{"compound": "Mg2Rh3Be", "space_group": "Cmmm", "method": "r2SCAN meta-GGA", "cell volume per atom [Å³ per atom]": 13.4}
{"compound": "Li4In11Sb", "space_group": "I4/mmm", "method": "r²SCAN+rVV10", "shear elastic modulus [GPa]": 12, "modulus of elasticity in tension [GPa]": 34}
{"compound": "LuPtSn", "space_group": "P-62m", "method": "r²SCAN, with independent particles", "film extinction coefficient at 193 nm": 2.09, "n (film, λ = 193 nm)": 1.68, "absorber thickness for OD = 3 at λ = 193 nm [nm]": 52}
{"compound": "HfSe2S", "space_group": "P21/m", "method": "r²SCAN+rVV10, without spin-orbit coupling", "m_e* [m₀]": 0.31}
{"compound": "Rb2BaCu", "space_group": "P-3m1", "system": "spin-orbit: if heavy", "method": "isotropic Eliashberg theory in r²SCAN", "superconducting critical temperature T_c (isotropic Migdal–Eliashberg, r2SCAN, with any spin–orbit coupling correction) [K]": 0.0}
{"compound": "AgZn2AlTe4", "space_group": "I-42m", "system": "temperature: 900, bands: hse06, carriers: electrons, doping: 19", "method": "perturbation theory (r²SCAN)", "ε_inf specified in the AMSET settings": 7.8}
{"compound": "CdZnSe2", "space_group": "P-4m2", "system": "temperature: 300", "method": "r2SCAN meta-GGA", "c-axis lattice thermal conductivity at 300 K from the Boltzmann transport equation with r2SCAN [W/mK]": 6.62}
{"compound": "thortveitite-type Sc2Ge2O7", "method": "HSE06 hybrid DFT", "calculated smallest direct gap [eV]": 6.37}
{"compound": "In4SeS3", "space_group": "P63/mmc", "method": "r²SCAN+rVV10", "shear elastic modulus [GPa]": 16, "modulus of elasticity in tension [GPa]": 41}
{"compound": "CaGa2N2", "space_group": "P63/mmc", "system": "(10-10) surface", "method": "r2SCAN meta-GGA", "specific surface energy [J/m2]": 1.16}
{"compound": "antiperovskite Ni3ZnC", "method": "r2SCAN meta-GGA", "shear elastic modulus [GPa]": 60, "modulus of elasticity in tension [GPa]": 166}
{"compound": "Ir4Si5", "space_group": "P21/m", "method": "r2SCAN meta-GGA", "net magnetic moment μ [μB/atom]": 0.00}
{"compound": "TaO(AsO4)", "space_group": "Cc", "method": "r2SCAN meta-GGA", "d_h [pC/N]": 6.7, "maximum shear-mode piezoelectric charge coefficient [pC/N]": 51.1, "maximum thickness-shear mode (TSM) coupling k² [%]": 26.2}
{"compound": "Pt2SnO6", "space_group": "P-31m", "method": "r2SCAN meta-GGA", "calculated band gap E_g [eV]": 0.75}
{"compound": "TaB", "space_group": "I41/amd", "system": "spin-orbit: if heavy", "method": "the bands' velocities (r²SCAN, with PBEsol's spin-orbit correction)", "bare plasma frequency from the r2SCAN functional, after any correction for spin-orbit effects [eV]": 4.09}
{"compound": "Na3PO4", "space_group": "I-42m", "method": "r2SCAN meta-GGA", "cell volume per atom [Å³ per atom]": 13.5}